{"formula": "monoclinic zirconia", "case": "Al replacing Zr next to Y replacing Zr, charge -1, spin 1/2, about C1 symmetry, nucleus: Y with 7 O at 2.16 to 2.57 Å, part of the defect, 2.57 Å from the atom with the most spin", "xc": "PBEsol on HSE06 geometries", "remark": "this charge is never the stable one; the isotropic part lacks core polarization", "⁸⁹Y isotropic hyperfine coupling constant [MHz]": -7.88, "anisotropic ⁸⁹Y hyperfine parameter b (A∥ = a + 2b) [MHz]": -1.93}
{"formula": "ordered Hf0.5Zr0.5O2", "sg": "Pc, #7", "case": "Y replacing Hf next to interstitial H, polar orthorhombic phase, Hf and Zr in alternate (001) planes, charge +1, spin 1/2, about C1 symmetry, nucleus: Y with 8 O at 2.14 to 3.06 Å and 1 H at 2.74 Å, part of the defect, 2.38 Å from the atom with the most spin", "xc": "PBEsol on HSE06 geometries", "remark": "the isotropic part lacks core polarization", "⁸⁹Y isotropic hyperfine coupling constant [MHz]": 0.79, "anisotropic ⁸⁹Y hyperfine parameter b (A∥ = a + 2b) [MHz]": -0.57}
{"formula": "cubic yttrium oxide", "sg": "Ia-3, #206", "case": "Al replacing Y next to a vacant O site, charge -1, spin 1/2, on the Y site with 6 O at a mean 2.28 Å, about C1 symmetry, nucleus: Y with 5 O at 2.18 to 2.34 Å, 4.12 Å from the atom with the most spin", "xc": "PBEsol on HSE06 geometries", "remark": "hardly checked against measurements for such a metal; the orbital term is left out, and may be large; the isotropic part lacks core polarization", "⁸⁹Y isotropic hyperfine coupling constant [MHz]": -70.9, "anisotropic ⁸⁹Y hyperfine parameter b (A∥ = a + 2b) [MHz]": -4.94}